According to r²SCAN, Sc2SiAs in Cmcm has a volume per atom of 19.4 A^3/atom.
At the r²SCAN level, LaAsS in #62 shows a ρ_calc of 5.66 g cm⁻³, a decomposition energy ΔEd (compound minus competing phases) of -90 meV atom⁻¹, an E_coh per atom of 5.15 eV per atom and a Fermi-level density of states of 0.00 per eV per atom.
According to r²SCAN, the (111) surface of Tb2Ni2Al in Cmmm (no spin) has an electron work function of 3.63 eV.
According to r²SCAN, the (111) surface plane of titanium gold nitride (Ti3AuN) in #221 has a surface energy per unit area of 2.39 J/m^2.
According to r2SCAN+rVV10, SrWN3 in C2/c has a ρ_calc of 6.51 g cm⁻³, a decomposition energy ΔEd (compound minus competing phases) of 141 meV atom⁻¹ and an E_coh per atom of 5.73 eV per atom.
According to evGW0 from r2SCAN, Ag2HgGeTe2Se2 in #5 has a lowest direct quasiparticle bandgap at the evGW₀ level of 0.52 eV.
According to r2SCAN+rVV10, titanium telluride (Ti3Te2) in #139 has a shear modulus μ of 33 GPa and a Young's modulus of elasticity of 82 GPa.
According to r²SCAN, the Nd-Rh-Sn compound Nd5Rh8Sn15 in #6 (remark: 4f moments left out) has a net spin moment of 0.00 Bohr magnetons per atom.